Simulation summary

| crystal | system | method | remark | C_Q (e²qQ/h) of ¹⁷O [MHz] | quadrupolar asymmetry parameter ηQ |
|---|---|---|---|---|---|
| amorphous InGaZnO4 (cooled at 270 K/ps) | O atom (bonded to 1 In, 1 Ga and 2 Zn; 3.36 Å from the defect) (the lower in coupling of 2 such) at an O vacancy (charge 0; the missing O was bonded to 2 In and 1 Zn; nearest metals Zn at 1.7 Å, In at 1.9 Å, In at 2.4 Å, Zn at 2.9 Å and Zn at 3.1 Å) | r2SCAN | such values missed their lab check; a learned potential made the glass | -3.28 | 0.82 |